Simulation summary

DD-PBE0 on HSE06 geometries run on diamond cubic Si [Fd-3m], Au on Si's site next to S on Si's site, charge 0, spin 1/2, about Cs symmetry, nucleus: S with 3 Si at 2.31 Å and 1 Au at 2.77 Å, part of the defect, 2.77 Å from the atom with the most spin finished: C_Q(³³S) = 20.8 MHz, Voronoi spin population of the atom = 0.011 electrons
r²SCAN run on amorphous 4:1:1 indium-gallium-zinc oxide, O atom (bonded to 3 In and 1 Zn; 3.98 Å from the defect) at interstitial H (charge -1; as a hydroxyl; nearest metals Ga at 2.5 Å, Ga at 2.5 Å, In at 2.6 Å, In at 2.7 Å and In at 2.8 Å) (remark: such values missed their lab check; a learned potential made the glass; the structure isn't a minimum in HSE06; metals trap two of the electrons, and in HSE06 such forms are almost never as stable as charge +1) finished: oxygen-17 quadrupolar coupling C_Q = -2.08 MHz, quadrupolar asymmetry = 0.37
r2SCAN ΔSCF on HSE06 geometries run on amorphous SiO2 on amorphous InGaZnO4, O atom (bonded to 1 Si at 1.63 Å and 2 In at 2.19 to 2.44 Å; 3.4 Å from the defect's centre; 1.8 Å into the amorphous InGaZnO4 from the interface) at an O vacancy with added N (charge -1; 1.3 Å into the amorphous InGaZnO4 from the interface) in a stack (remark: atoms' shifts narrowly missed their lab check; one small model of the interface) finished: ΔBE(O 1s) vs. the interior mean of defect-free amorphous InGaZnO4 = -0.69 eV
TASK on r2SCAN+rVV10 geometries run on 2H-WS2:Sb (P63/mmc, 6.25% S-site substitution, [Sb] = 2.3×10²¹ cm⁻³), bulk layered host at its undoped r2SCAN+rVV10 lattice constants, regularly spaced neutral dopants, without spin-orbit effects (remark: not checked against measurements; its carriers are neither clearly free nor bound) finished: calculated shift in bandgap energy from the undoped to the doped crystal (host-like band edges) = -0.202 eV